Calculated properties

r²SCAN+rVV10 predicts that triclinic Li11Ta3O12F2 (P1, no. 1) has a net spin moment of 0.00 μ_B/atom. PBE predicts that rock salt zinc sulfide (Fm-3m, no. 225) has a net spin moment of 0.00 μ_B/atom. HSE06 predicts that AgAuSc2O4 (R-3m) has a net spin moment of 0.00 μ_B/atom. r²SCAN gives hexagonal ThRhP (P63/mmc, no. 194) a net spin moment of 0.00 μ_B/atom.